Computed values

## La2CuTiS5 (Cmc21), at 300 K
r²SCAN results
cubic forces at classical thermal displacements percent of harmonic: 18
four phonon percent of heat carrying phonons scattering: 6
tunnelling percent of conductivity: 6